Computed values

When BaLaZn2Ge2 in P-3m1, No. 164 is calculated with HSE03 (remark: without LO-TO splitting), the highest Γ-point phonon frequency is 221 cm-1.